Crystal & Space group & lab value & Functional & Result \\
\hline
ZrSnS3Se & P3m1 & - & PBE+D3(BJ) & ρ 4.691 g/cm³; mean distance to the closest neighbouring atom 2.591 Å; a-axis length 3.678 Å; lattice constant c 11.64 Å; average Zr-site bond length (6 nearest neighbors) 2.620 Å \\
KSrH3 & #221 & - & PBEsol & ρ 2.271 g/cm³; mean distance to the closest neighbouring atom 2.469 Å; a-axis length 4.561 Å; average K-site bond length (6 nearest neighbors) 2.280 Å \\
SnZrSSe3 & P3m1 & - & PBE+D3(BJ) & ρ 5.426 g/cm³; mean distance to the closest neighbouring atom 2.661 Å; a-axis length 3.759 Å; lattice constant c 11.98 Å; average Zr-site bond length (6 nearest neighbors) 2.638 Å \\
rock-salt LiBr & #225 & density = 3.5 g/cm³ (293 K), a = 5.5 Å (rock-salt, powder X-ray diffraction) & r2SCAN & ρ 3.550 g/cm³; mean distance to the closest neighbouring atom 2.728 Å; a-axis length 5.457 Å; average Br-site bond length (6 nearest neighbors) 2.728 Å \\